{"formula": "decomposition of adsorbed SiH₃OH to adsorbed SiH₃ and adsorbed OH on the Mo(110) surface", "xc": "r2SCAN+rVV10//rev-vdW-DF2", "remark": "not checked against measurements", "Δ_rE for separately adsorbed species [eV]": -0.31}
{"formula": "clean ruthenium (0001) surface", "case": "reaction [C5H14NSi]* + AlMe3 → Me* + [C5H14NSi]AlMe2* (AlMe3 = trimethylaluminium) at a full inhibitor layer of (dimethylamino)trimethylsilane (bound by SiMe3(NMe2) → SiC5H14N* + ½ H2; 1.9 per nm²), 1.57 nm² periodic slab model", "xc": "optB88-vdW//r2SCAN+rVV10", "remark": "not checked against measurements; other bonds change too", "reaction energy from the separated reactants to the adsorbed products [eV]": -0.85}